We ran N12 on a sheet of Ac2SiBr2 (P-3m1) (1 layer) (remark: doubtful: it includes the strain energy of another functional's geometry) and found that its E_f is -1.35 eV/atom.